Calculated properties

r2SCAN+rVV10 predicts that AlS [C2/m] has a formation energy per atom of -0.95 eV per atom. r²SCAN predicts that a (110) slab of Cr₃Pt [Pm3̄n] (terminated by half a layer of Cr over Cr and Pt) has a local moment on the chromium atoms nearest the surface of 3.25 Bohr magnetons. r2SCAN with HSE06 band edges gives Te_Bi in Ti₂Ni₂AlBi [I4̄2d] (in the growth that favours it most) a formation energy E_f of the defect with charge +1 for a Fermi level at the top of the valence band of -0.16 eV and a formation energy E_f of the defect with charge 0 for a Fermi level at the top of the valence band of 0.49 eV. r²SCAN predicts that a (101̄0) slab of C40 TaSi₂ [P6₂22] (terminated by half a layer of Ta over 2 Si) has a vertical relaxation of surface tantalum (negative towards the centre of the slab) of -0.30 Å. HSE gives the C_O–Nb_Hf complex in monoclinic HfO₂ a μ_spin(q = +4) of 1 Bohr magnetons, a μ_spin(q = +3) of 0 Bohr magnetons, a μ_spin(q = +2) of 1 Bohr magnetons, a μ_spin(q = -1) of 0 Bohr magnetons, a μ_spin(q = -2) of 1 Bohr magnetons and a μ_spin(q = -3) of 2 Bohr magnetons. r2SCAN with HSE06 band edges predicts that Al_Zr in ZrF₄ [P2₁/c] (remark: further charges may be stable) has a zero-phonon line for electron capture in charge state 0 of 5.43 eV, a reorganisation energy λ for electron capture by a centre of charge 0 of 2.83 eV, an average vibrational quantum for electron capture by a centre of charge 0 of 55 meV, a Huang–Rhys factor (lower bound) for electron capture in the 0 charge state of 51.7, a classical nonradiative multiphonon (NMP) barrier for electron capture in charge state 0 of 0.60 eV and an emission peak energy for radiative electron capture in charge state 0 of 2.60 eV. r2SCAN with HSE06 band edges gives Si on N's site in beta-Si3N4 [P63/m] (site 2c at 1/3 2/3 0.25) (remark: further charges may be stable) an acceptor ionization energy (0/−) of 4.28 eV and an Ec − ε(0/−) of 1.49 eV. HSE gives v_Sm in rhombohedral SmOF (remark: 4f levels left out) an ε(2+/+) − Ev of 0.93 eV, an Ec − ε(2+/+) of 5.31 eV, an ε(+/0) − Ev of 1.74 eV and a donor ionization energy (+/0) of 4.50 eV.